Simulation summary

* Ag2O (Fd-3m): DFT-PBE total magnetic moment per atom 0.15 Bohr magnetons per atom
* Rb2Li4O3 (C2/m): r2SCAN+rVV10 total magnetic moment per atom 0.00 Bohr magnetons per atom
* Cs3MnCl5 (I4/mcm): r2SCAN+U (remark: the magnetic order is undecided) total magnetic moment per atom 0.56 Bohr magnetons per atom
* Mg3Ag (Pm-3n): DFT-r2SCAN total magnetic moment per atom 0.00 Bohr magnetons per atom